First-principles data

Calculations on CuNiO2 in #12 (spins up-up-down) with r²SCAN yield a magnetic moment per atom of 0.1 μ_B/atom. With HSE12s, we obtain for HfPtS2Se2 in #8 (on the lattice of HfSnS2Se2) a calculated bandgap of 1.1 eV.